When a neutral Mo monovacancy (V_Mo) in CMo (P6̄m2) (reference state for the removed atom: pure Mo) is calculated with r²SCAN+rVV10 on rescaled r²SCAN geometries (remark: not checked against measurements), the formation enthalpy is 6.1 eV.
When an O atom (bonded to 1 In, 2 Ga and 1 Zn at 1.87 to 2.17 Å) in amorphous InGaZnO₄ (undefected host, quenched structure no. 4) is calculated with HSE06 on r²SCAN geometries (remark: such values missed their lab check; a learned potential made the glass), the nuclear quadrupole coupling constant C_Q of ¹⁷O is 3.67 MHz.
When oxygen vacancy (V_O) close to the interface between amorphous HfO₂ and amorphous InGaZn₄O₇ (distance to interface 1 = 4.0 Å, in a-InGaZn₄O₇, nearest neighbors 1 × In, 3 × Zn) is calculated with HSE06 (remark: one site in one model; shallow levels aren't counted; a nearby site is lower; a lower state of another sort isn't counted; a lower structure may be missing), the stable charge state q at E_F = E_V (amorphous InGaZn₄O₇) is 2 e and the thermodynamically stable charge state for E_F at the a-InGaZn₄O₇ CBM is 0.00 e.
When the gas-phase reaction CH2CHCHCCCH2 → CH2CCHCCCH2 + H is calculated with a collision-limit estimate on PBE0-D3(BJ) with Lindemann falloff (remark: not checked against measurements), the log10(k_max / s⁻¹) at 300 °C in 100 Pa N₂, with k_max an upper bound on the rate constant is -16.1.
When Hf-O cleavage by aqueous acetic acid in a Hf(OH)₃-OHf(OH)₃ cluster representing HfO₂ (explicit solvation by 3 further H2O, 1 mol dm⁻³ etchant, mechanism in which the metal first coordinates the new ligand) is calculated with ωB97M-V/SMD//B3LYP-D4 (remark: this method missed its lab check; the metal has fewer neighbors than in many solids, so may react far more easily than its film; the metal may hold too few waters; ωB97M-V's barriers on metals are below measured ones; forms with a further bridge, which can be much lower, were left out), the Gibbs free energy of activation ΔG‡ at 25 °C for the greatest climb from the reactants or any previously reached minimum is 54.8 kJ mol⁻¹ and the log10 of the Eyring rate constant per bond (s⁻¹) at 25 °C and 1 M etchant is 3.2.
When an O atom (in C5H8O2; bonded to C, and to Si of the surface; accepting an H bond from O) of reacted acetylacetone (enol) (turned into C6H11O2 (with CH3 from the slab, on Si)) on low-cristobalite SiO₂ (101) facet carrying trimethylsilyloxy groups at 2.4/nm² and OH at 2.4/nm² (θ = 0.61 nm⁻²) is calculated with PBEsol ΔSCF on r²SCAN+rVV10 geometries (remark: its lab check passed, but had no case like this; one of several forms of this termination; other products may be lower), the binding energy E_b of the oxygen 1s level with respect to the vacuum level of the surface without adsorbates (calibrated to one measured line) is 536.68 eV and the O 1s relative binding energy (substrate line set to zero) is -0.54 eV.
We ran ωB97M-V/C-PCM//B3LYP-D4 on OH⁻ attack on a Sn(OH)₃-OSn(OH)₃ cluster representing SnO₂ with Sn–O bond rupture in aqueous medium (1 further explicit water, etchant at 1 mol/L, hydrolysis) (remark: this method missed its lab check; the metal has fewer neighbors than in many solids, so may react far more easily than its film; the metal may hold too few waters; with so few waters the separated reactants lie too high, so the etchant seems too reactive; ωB97M-V's barriers on metals are below measured ones; forms with a further bridge, which can be much lower, were left out) and found that its Gibbs free energy of activation ΔG‡ at 25 °C for the greatest climb from the reactants or any previously reached minimum is 48.7 kJ mol⁻¹ and its log10 of the Eyring rate constant per bond (s⁻¹) at 25 °C and 1 M etchant is 4.3.
When the gas-phase reaction ZnMe(NHiPr) → ZnMe + NHiPr is calculated with ωB97M-V//PBE0-D3(BJ) (remark: not checked against measurements), the BDE_298 is 326.3 kJ mol⁻¹, the ΔG_rxn at 298 K and 1 bar is 280 kJ mol⁻¹, the ΔG_rxn at 500 K and 1 bar is 246 kJ mol⁻¹ and the ΔG_rxn at 700 K and 1 bar is 213 kJ mol⁻¹.
When an As dopant on a N site (As_N) in AlN (charge +1, spin 1/2, about C3v symmetry, nucleus: Al with 4 N at 1.86 to 1.93 Å, 4.77 Å from the atom with the most spin, mean of 3 alike) is calculated with PBEsol on HSE06 geometries (remark: the sign means little, as η is near 1), the ²⁷Al C_Q is -5.73 MHz.
We ran r²SCAN-D4//ωB97X-D3(BJ) on the gas-phase electron-impact dissociative ionization e + HfCl₄(PH₃) → HfCl₃(PH₃)⁺ + Cl + 2e (remark: not checked against measurements) and found that its thermochemical threshold at 0 K is 11.21 eV.
When the aqueous conversion of [Co(OH)(H2O)5]²⁺ (octahedral, singlet) to [Co(OH)(H2O)5]²⁺ (octahedral, quintet) is calculated with ωB97M-V/SMD//B3LYP-D4 with no outer waters (remark: not checked against measurements), the standard ΔG at 25 °C is 6.7 kJ mol⁻¹.
We ran HSE06 on interstitial O paired with interstitial O (Oᵢ–Oᵢ) in β-Ga₂O₃ (charge -1, spin 1/2, about Ci symmetry, nucleus: O with 3 Ga at 1.84 to 1.96 Å, 2.52 Å from the atom with the most spin, mean of 2 alike) (remark: this charge is never the stable one) and found that its p contribution to the site's PAW-sphere spin magnetisation is 0.013 electrons.
We ran rev-vdW-DF2//r²SCAN+rVV10 on GaEt3 adsorbed on hydroxylated bixbyite Y2O3(111), with 3.1 bridging OH per nm² (coverage 0.52 per nm², intact) (remark: not checked against measurements) and found that its adsorption energy, defined as E(adsorbate/surface) − E(surface) − E(free adsorbate) is -1.69 eV.
We ran r2SCAN on the 60°-misoriented asymmetric (9̄ 3 4)/(5̄ 1̄ 20) grain boundary in C11b-phase MoSi₂ (remark: a lower structure may exist) and found that its interfacial excess volume per unit area is 0.30 Å, its minimum Si-Si internuclear distance is 2.27 Å, its nearest-neighbor Si-Mo distance (shortest) is 2.43 Å and its minimum Mo-Mo internuclear distance is 2.59 Å.
We ran HSE06 ΔSCF on r²SCAN+rVV10 geometries on a Hf atom (in C8H21HfN2O; bonded to 2 N and O, and to 2 O of the surface) of the adsorbed product of the step O-Hf(NEt2)3* + H2O → O-Hf(NEt2)2(OH)* + HNEt2 (earlier: Hf(NEt2)4 binds at O-H and loses NEt2 as HNEt2) on hydroxylated m-HfO₂(1̄11) slab with 2.3 singly coordinated and 2.3 bridge-bonded OH groups per nm² of surface (θ = 0.76 nm⁻²) (remark: not checked against measurements; the product may have lower forms; less sure for a transition metal in a compound) and found that its core-level Hf 4f7/2 binding-energy shift (relative to Hf bonded to 4 N in gaseous Hf(NEt2)4) is 0.84 eV.
When a Si dangling bond with three Si back-bonds in the near-interface region of Si(001) covered by HfO₂ (0.6 Å deep in Si, interface 1, top HfO₂/Si(001) interface) is calculated with HSE06 (remark: one site in one model), the total spin magnetic moment (q = -1) is 0.00 Bohr magnetons, the length of the shortest bond formed by the Si atom, with Si, in the -1 charge state is 2.355 Å and the intrinsic atomic orbital charge, Si atom, q = -1 is -0.35 e.
When antisite Ga on the As sublattice (Ga_As) in AsGa (charge +1, spin 3/2, about Td symmetry, nucleus: As with 4 Ga at 2.44 to 2.47 Å, 4.03 Å from the atom with the most spin, mean of 12 alike) is calculated with r²SCAN on HSE06 geometries (remark: the ground state is unsure), the ⁷⁵As NQCC is 17.2 MHz and the local spin population from Voronoi analysis is 0.059 electrons.
We ran B2GP-PLYP-D3(BJ)//ωB97X-D3(BJ) on gaseous InMe(NCO) (name: (isocyanato)(methyl)indium) (remark: not checked against measurements) and found that its IP_vert is 7.93 eV, its AIE is 6.95 eV, its EA (vertical) is 1.78 eV, its adiabatic electron affinity E_ea is 2.24 eV and its E(neutral) − E(anion) at the anion's equilibrium geometry is 2.51 eV.
We ran r²SCAN ΔSCF on r²SCAN+rVV10 geometries on a surface Ta atom (bonded to 5 N, and to S of the adsorbate; 0.6 Å below the adsorbate-free surface's top heavy atom) beside reacted SF6 (split into F2S (on Ta) and 4 × F (on Ta)) on bare cubic TaN(100), distorted (coverage 0.65 per nm²) (remark: its lab check passed, but had no case like this; the thin slab distorts; the surface is metastable, as it has a lower form; the slab is probably too thin, so it may be 0.4 eV off; its calibration, in a metal, may not carry over; other products may be lower) and found that its binding energy of the Ta 4f7/2 photoemission line (zero at the Fermi level, calibrated using one measured line) is 23.68 eV.
We ran rev-vdW-DF2 on the CH₃CH₂CHC/TiSi(210) adsorption system (Si-terminated surface, crystal axes chosen so that b < c < a) and found that its nearest surface Si distance from adsorbate C is 1.91 Å, its nearest surface Ti distance from adsorbate C is 2.07 Å and its maximum C-C bond length within the adsorbate is 1.53 Å.
We ran r²SCAN-D4/SMD//B3LYP-D4 with 12 explicit outer waters on the aqueous equilibrium [Ni(OH)3(H2O)3]⁻ ⇌ [Ni(OH)4(H2O)]²⁻ + H2O + H⁺ (remark: the same calculation in ωB97M-V/SMD missed its lab check; the method's mean absolute error on like measurements is 2.6 log units) and found that its acid dissociation constant (pKa) at 25 °C is 13.1.
We ran r2SCAN on the C11b WSi2(110) / 4 atomic planes of bcc Ta(110) / C11b WSi2(110) junction (written from the bottom layer up, lattice-matched with 3:7:3 surface cells, strains up to 1.9%, close-packed rows misoriented by 6° at the lower interface and 6° at the upper) (remark: this method missed its lab check; an idealized interface) and found that its W_a(Ta/top WSi₂) is 4.64 J/m2.
We ran r2SCAN on an O atom (bonded to 1 In and 3 Zn at 1.91 to 2.32 Å) in amorphous In-Zn oxide (In:Zn = 1:1) (defect-free, quenched sample 1) (remark: such values missed their lab check; a learned potential made the glass) and found that its nuclear quadrupole coupling constant C_Q of ¹⁷O is 3.49 MHz and its EFG asymmetry parameter η is 0.81.
We ran HSE06 + Boltzmann transport with a constant relaxation time on Au₂Ga (Cmc2₁) (r2SCAN-optimized geometry with lattice parameters a < c < b) (remark: the same calculation in r2SCAN missed its lab check on Hall coefficients for a constant mean free path) and found that its 295 K ordinary Hall coeff. (low field, B along a, − for electrons, + for holes) is -6.26 ×10⁻¹⁰ m³/C, its ordinary R_H at 295 K (H ∥ b, low-field limit, negative if electron-like) is 1.60 ×10⁻¹⁰ m³/C, its low-field ordinary Hall coeff. (295 K, B ∥ c, n-type negative) is 5.22 ×10⁻¹⁰ m³/C and its direction-averaged ordinary low-field Hall coefficient R_H at 295 K (negative for electrons) is 0.190 ×10⁻¹⁰ m³/C.